| formula | system | method | remark | result |
|---|---|---|---|---|
| amorphous In-Zn mixed oxide with a molar In-to-Zn ratio of 1:3 | Zn atom (bonded to 4 O; 2.67 Å from the defect) at interstitial H (charge -1; as H on metal; nearest metals Zn at 1.6 Å, Zn at 1.7 Å, Zn at 2.7 Å, In at 2.9 Å and Zn at 3.2 Å) | r²SCAN | such values missed their lab check; a learned potential made the glass; usually not the lowest form at this charge; includes a lasting rearrangement of the glass | ⁶⁷Zn NQCC (C_Q) -7.9 MHz; electric-field-gradient (EFG) asymmetry η 0.71 |
| amorphous In-Zn oxide (In:Zn = 1:5) | Zn atom (bonded to 4 O; to 3 O without the defect; 2.88 Å from the defect) at an O vacancy holding one H (charge -1; as H on metal; the missing O was bonded to 1 In and 3 Zn; nearest metals Zn at 1.7 Å, Zn at 1.9 Å, In at 2.1 Å, Zn at 2.6 Å and Zn at 2.9 Å) | HSE06 on r2SCAN geometries | such values missed their lab check; a learned potential made the glass; it may ionize in a larger cell; metals trap two of the electrons, and in HSE06 such forms are almost never as stable as charge +1 | ⁶⁷Zn NQCC (C_Q) 14.8 MHz |
| amorphous Ga-Zn mixed oxide with a molar Ga-to-Zn ratio of 1:5 | Zn atom (bonded to 4 O; 3.00 Å from the defect) at an O vacancy holding two H (charge 0; as two H on metals; the missing O was bonded to 4 Zn; nearest metals Zn at 2.0 Å, Zn at 2.1 Å, Zn at 2.4 Å, Zn at 2.8 Å and Zn at 2.9 Å) | r²SCAN | such values missed their lab check; a learned potential made the glass; includes a lasting rearrangement of the glass; the sign means little, as η is near 1 | ⁶⁷Zn NQCC (C_Q) 12.3 MHz; electric-field-gradient (EFG) asymmetry η 0.99 |
| amorphous Ga-Zn oxide (Ga:Zn = 1:1) | Zn atom (bonded to 4 O; 3.44 Å from the defect) (the lower in coupling of 2 such) at an O vacancy holding two H (charge +2; as one H on metal and a hydroxyl; the missing O was bonded to 2 Ga and 1 Zn; nearest metals Zn at 1.7 Å, Ga at 1.8 Å, Ga at 3.0 Å, Ga at 3.1 Å and Ga at 3.6 Å) | r²SCAN | such values missed their lab check; a learned potential made the glass; includes a lasting rearrangement of the glass | ⁶⁷Zn NQCC (C_Q) 19.8 MHz; electric-field-gradient (EFG) asymmetry η 0.56 |
| amorphous Ga-Zn mixed oxide with a molar Ga-to-Zn ratio of 1:2 | Zn atom (bonded to 4 O; 1.65 Å from the defect) at an O vacancy (charge +2; the missing O was bonded to 1 Ga and 2 Zn; nearest metals Zn at 1.7 Å, Ga at 2.6 Å, Zn at 3.1 Å, Zn at 3.2 Å and Ga at 3.3 Å) | LAK on r2SCAN geometries | such values missed their lab check; a learned potential made the glass | ⁶⁷Zn NQCC (C_Q) -28.5 MHz |
| amorphous In-Zn mixed oxide with a molar In-to-Zn ratio of 1:2 | Zn atom (bonded to 4 O; 2.57 Å from the defect) at interstitial H (charge +1; as a hydroxyl; nearest metals Zn at 2.4 Å, Zn at 2.4 Å, Zn at 2.5 Å, Zn at 2.6 Å and In at 2.6 Å) | r²SCAN | such values missed their lab check; a learned potential made the glass | ⁶⁷Zn NQCC (C_Q) 29.9 MHz; electric-field-gradient (EFG) asymmetry η 0.45 |
| amorphous Ga-Zn mixed oxide with a molar Ga-to-Zn ratio of 5:1 | Zn atom (bonded to 5 O; to 4 O without the defect; 2.45 Å from the defect) at interstitial H (charge -1; as a hydroxyl; nearest metals Zn at 2.5 Å, Ga at 2.5 Å, Ga at 2.5 Å, Ga at 2.6 Å and Ga at 2.8 Å) | HSE06 on r2SCAN geometries | such values missed their lab check; a learned potential made the glass; metals trap two of the electrons; includes a lasting rearrangement of the glass | ⁶⁷Zn NQCC (C_Q) -19.3 MHz |
| amorphous 1:3:6 indium-gallium-zinc oxide | Zn atom (bonded to 4 O; 3.68 Å from the defect) (the higher in coupling of 2 such) at an O vacancy with one H 4.2 Å away (charge -1; as H on metal; the missing O was bonded to 1 Ga and 3 Zn; the metals nearest to the vacant site are Zn at 1.4 Å, Zn at 1.4 Å, Zn at 1.6 Å, Zn at 3.4 Å and Zn at 3.4 Å) | LAK on r2SCAN geometries | such values missed their lab check; a learned potential made the glass; metals trap two of the electrons, and in HSE06 such forms are almost never as stable as charge +1 | ⁶⁷Zn NQCC (C_Q) 33.7 MHz |